Simulation summary

* Sr6Au5Sn in Immm: r²SCAN plasma frequency 3.63 eV, rms Fermi velocity 5.12 ×10⁵ m/s, resistivity times mean free path 20.6 ×10⁻¹⁶ Ω m², lowest plasma frequency 3.28 eV, highest plasma frequency 3.92 eV, resistivity times mean free path along best axis 17.8 ×10⁻¹⁶ Ω m²
* Fe4Ge6Sc in Fmm2: r²SCAN plasma frequency 0.65 eV, rms Fermi velocity 1.48 ×10⁵ m/s, resistivity times mean free path 184 ×10⁻¹⁶ Ω m², lowest plasma frequency 0.40 eV, highest plasma frequency 0.90 eV, resistivity times mean free path along best axis 101 ×10⁻¹⁶ Ω m²
* Ag3GaIn4La2 in P-4m2: r²SCAN plasma frequency 4.39 eV, rms Fermi velocity 6.60 ×10⁵ m/s, resistivity times mean free path 18.0 ×10⁻¹⁶ Ω m², lowest plasma frequency 3.39 eV, highest plasma frequency 4.82 eV, resistivity times mean free path along best axis 15.0 ×10⁻¹⁶ Ω m²
* Al2Pd4Sr3 in C2/m: r²SCAN plasma frequency 4.06 eV, rms Fermi velocity 5.70 ×10⁵ m/s, resistivity times mean free path 18.5 ×10⁻¹⁶ Ω m², lowest plasma frequency 2.34 eV, highest plasma frequency 5.43 eV, resistivity times mean free path along best axis 11.6 ×10⁻¹⁶ Ω m²
* Nb5Rh2Ta4 in C2/m: r²SCAN plasma frequency 4.14 eV, rms Fermi velocity 4.39 ×10⁵ m/s, resistivity times mean free path 14.2 ×10⁻¹⁶ Ω m², lowest plasma frequency 3.36 eV, highest plasma frequency 4.52 eV, resistivity times mean free path along best axis 12.2 ×10⁻¹⁶ Ω m²
* Ir6ScY5 in Cmmm: r²SCAN plasma frequency 5.12 eV, rms Fermi velocity 8.39 ×10⁵ m/s, resistivity times mean free path 16.4 ×10⁻¹⁶ Ω m², lowest plasma frequency 4.52 eV, highest plasma frequency 6.08 eV, resistivity times mean free path along best axis 10.9 ×10⁻¹⁶ Ω m²
* CaSc2Zn9 in R-3m: r²SCAN plasma frequency 4.55 eV, rms Fermi velocity 5.11 ×10⁵ m/s, resistivity times mean free path 13.0 ×10⁻¹⁶ Ω m², lowest plasma frequency 4.21 eV, highest plasma frequency 4.71 eV, resistivity times mean free path along best axis 11.9 ×10⁻¹⁶ Ω m²
* CaPdZn in Pnma: r²SCAN plasma frequency 4.80 eV, rms Fermi velocity 7.06 ×10⁵ m/s, resistivity times mean free path 15.7 ×10⁻¹⁶ Ω m², lowest plasma frequency 4.46 eV, highest plasma frequency 5.33 eV, resistivity times mean free path along best axis 12.5 ×10⁻¹⁶ Ω m²
* F10Sr4Yb in I4/mmm: r²SCAN plasma frequency 0.60 eV, rms Fermi velocity 1.37 ×10⁵ m/s, resistivity times mean free path 406 ×10⁻¹⁶ Ω m², lowest plasma frequency 0.52 eV, highest plasma frequency 0.63 eV, resistivity times mean free path along best axis 362 ×10⁻¹⁶ Ω m²
* MnPd15Zn4 in P4/mmm: r²SCAN plasma frequency 4.86 eV, rms Fermi velocity 3.63 ×10⁵ m/s, resistivity times mean free path 9.30 ×10⁻¹⁶ Ω m², lowest plasma frequency 4.53 eV, highest plasma frequency 5.02 eV, resistivity times mean free path along best axis 8.87 ×10⁻¹⁶ Ω m²
* Nb3S4 in P-3m1: r2SCAN+rVV10 plasma frequency 4.05 eV, rms Fermi velocity 6.12 ×10⁵ m/s, resistivity times mean free path 19.1 ×10⁻¹⁶ Ω m², lowest plasma frequency 1.29 eV, highest plasma frequency 4.88 eV, resistivity times mean free path along best axis 13.3 ×10⁻¹⁶ Ω m²
* AlNb5P2 in I4/mcm: r²SCAN plasma frequency 3.94 eV, rms Fermi velocity 4.54 ×10⁵ m/s, resistivity times mean free path 15.3 ×10⁻¹⁶ Ω m², lowest plasma frequency 3.79 eV, highest plasma frequency 4.24 eV, resistivity times mean free path along best axis 13.3 ×10⁻¹⁶ Ω m²
* Mg6RhIr2 in P-3m1: r²SCAN plasma frequency 4.84 eV, rms Fermi velocity 6.82 ×10⁵ m/s, resistivity times mean free path 15.0 ×10⁻¹⁶ Ω m², lowest plasma frequency 4.14 eV, highest plasma frequency 5.15 eV, resistivity times mean free path along best axis 13.6 ×10⁻¹⁶ Ω m²
* BiGe3La2Rh4 in P-4m2: r²SCAN plasma frequency 3.88 eV, rms Fermi velocity 4.91 ×10⁵ m/s, resistivity times mean free path 16.5 ×10⁻¹⁶ Ω m², lowest plasma frequency 2.25 eV, highest plasma frequency 4.47 eV, resistivity times mean free path along best axis 12.4 ×10⁻¹⁶ Ω m²
* Al2MgSc6 in P4_2/mnm: r²SCAN plasma frequency 1.93 eV, rms Fermi velocity 2.02 ×10⁵ m/s, resistivity times mean free path 29.3 ×10⁻¹⁶ Ω m², lowest plasma frequency 1.77 eV, highest plasma frequency 2.00 eV, resistivity times mean free path along best axis 27.9 ×10⁻¹⁶ Ω m²
* B7Fe4Nb3 in Cmcm: r²SCAN plasma frequency 2.22 eV, rms Fermi velocity 2.45 ×10⁵ m/s, resistivity times mean free path 26.5 ×10⁻¹⁶ Ω m², lowest plasma frequency 1.91 eV, highest plasma frequency 2.47 eV, resistivity times mean free path along best axis 21.9 ×10⁻¹⁶ Ω m²
* Pd2Pt in I4/mmm: r²SCAN plasma frequency 7.07 eV, rms Fermi velocity 4.58 ×10⁵ m/s, resistivity times mean free path 5.52 ×10⁻¹⁶ Ω m², lowest plasma frequency 6.85 eV, highest plasma frequency 7.17 eV, resistivity times mean free path along best axis 5.32 ×10⁻¹⁶ Ω m²
* AsCSc2 in P6_3/mmc: r²SCAN plasma frequency 5.07 eV, rms Fermi velocity 8.22 ×10⁵ m/s, resistivity times mean free path 16.2 ×10⁻¹⁶ Ω m², lowest plasma frequency 0.64 eV, highest plasma frequency 6.20 eV, resistivity times mean free path along best axis 10.9 ×10⁻¹⁶ Ω m²
* PtAgZn2 in Pmmm: r²SCAN plasma frequency 7.68 eV, rms Fermi velocity 11.1 ×10⁵ m/s, resistivity times mean free path 9.53 ×10⁻¹⁶ Ω m², lowest plasma frequency 6.85 eV, highest plasma frequency 8.42 eV, resistivity times mean free path along best axis 8.36 ×10⁻¹⁶ Ω m²
* Ba2MgSr2 in I4/mmm: r²SCAN plasma frequency 2.31 eV, rms Fermi velocity 3.63 ×10⁵ m/s, resistivity times mean free path 35.8 ×10⁻¹⁶ Ω m², lowest plasma frequency 1.79 eV, highest plasma frequency 2.53 eV, resistivity times mean free path along best axis 29.5 ×10⁻¹⁶ Ω m²
* HfInIrPd in F-43m: r²SCAN plasma frequency 5.03 eV, rms Fermi velocity 5.35 ×10⁵ m/s, resistivity times mean free path 11.6 ×10⁻¹⁶ Ω m²
* CuLa2S5Sn in Cmc2_1: r²SCAN plasma frequency 2.14 eV, rms Fermi velocity 3.64 ×10⁵ m/s, resistivity times mean free path 41.8 ×10⁻¹⁶ Ω m², lowest plasma frequency 1.65 eV, highest plasma frequency 2.47 eV, resistivity times mean free path along best axis 32.5 ×10⁻¹⁶ Ω m²
* S2SeTeY4 in P2/m: r²SCAN plasma frequency 2.74 eV, rms Fermi velocity 4.88 ×10⁵ m/s, resistivity times mean free path 34.2 ×10⁻¹⁶ Ω m², lowest plasma frequency 1.59 eV, highest plasma frequency 3.22 eV, resistivity times mean free path along best axis 25.7 ×10⁻¹⁶ Ω m²
* Ba3Pt2Sn3 in Cmcm: r²SCAN plasma frequency 2.74 eV, rms Fermi velocity 4.15 ×10⁵ m/s, resistivity times mean free path 29.2 ×10⁻¹⁶ Ω m², lowest plasma frequency 1.70 eV, highest plasma frequency 3.56 eV, resistivity times mean free path along best axis 17.2 ×10⁻¹⁶ Ω m²
* Ni2P2SrY in P6_3/mmc: r²SCAN plasma frequency 3.67 eV, rms Fermi velocity 5.70 ×10⁵ m/s, resistivity times mean free path 21.9 ×10⁻¹⁶ Ω m², lowest plasma frequency 0.64 eV, highest plasma frequency 4.48 eV, resistivity times mean free path along best axis 14.9 ×10⁻¹⁶ Ω m²
* Cl12CrMn2Rb6 in I4/mmm: r2SCAN+U+rVV10 plasma frequency 0.92 eV, rms Fermi velocity 5.14 ×10⁵ m/s, resistivity times mean free path 307 ×10⁻¹⁶ Ω m², lowest plasma frequency 0.00 eV, highest plasma frequency 1.13 eV, resistivity times mean free path along best axis 205 ×10⁻¹⁶ Ω m²
* Y3Mg3RhCuAl in P-6: r²SCAN plasma frequency 3.20 eV, rms Fermi velocity 3.09 ×10⁵ m/s, resistivity times mean free path 18.2 ×10⁻¹⁶ Ω m², lowest plasma frequency 2.54 eV, highest plasma frequency 4.22 eV, resistivity times mean free path along best axis 10.9 ×10⁻¹⁶ Ω m²
* CoLa2Sr in R-3m: r²SCAN plasma frequency 2.80 eV, rms Fermi velocity 3.87 ×10⁵ m/s, resistivity times mean free path 26.3 ×10⁻¹⁶ Ω m², spin polarisation of current 19 %
* S2Se5Y5 in C2/m: r2SCAN+rVV10 plasma frequency 2.05 eV, rms Fermi velocity 5.61 ×10⁵ m/s, resistivity times mean free path 66.9 ×10⁻¹⁶ Ω m², lowest plasma frequency 1.01 eV, highest plasma frequency 3.03 eV, resistivity times mean free path along best axis 31.5 ×10⁻¹⁶ Ω m²
* Al3IrZr3 in Cmcm: r²SCAN plasma frequency 3.87 eV, rms Fermi velocity 4.35 ×10⁵ m/s, resistivity times mean free path 15.6 ×10⁻¹⁶ Ω m², lowest plasma frequency 2.42 eV, highest plasma frequency 5.63 eV, resistivity times mean free path along best axis 7.71 ×10⁻¹⁶ Ω m²
* Ag2GdZn3 in P6/mmm: r²SCAN plasma frequency 4.58 eV, rms Fermi velocity 5.76 ×10⁵ m/s, resistivity times mean free path 14.9 ×10⁻¹⁶ Ω m², lowest plasma frequency 4.57 eV, highest plasma frequency 4.62 eV, resistivity times mean free path along best axis 14.2 ×10⁻¹⁶ Ω m²
* Sr2Rh3PdGe4 in P-4m2: r²SCAN plasma frequency 3.81 eV, rms Fermi velocity 3.63 ×10⁵ m/s, resistivity times mean free path 13.5 ×10⁻¹⁶ Ω m², lowest plasma frequency 2.11 eV, highest plasma frequency 4.42 eV, resistivity times mean free path along best axis 10.2 ×10⁻¹⁶ Ω m²